DFT results

Y at the Σ17 (530)[001] symmetric tilt grain boundary in bcc Mo, substituting for Mo 2.6 Å from the boundary plane, one solute atom per 0.87 nm² by DFT (r2SCAN) (remark: this method missed its lab check) -> segregation energy from a substitutional site in bulk Mo (negative if bound) 0.03 eV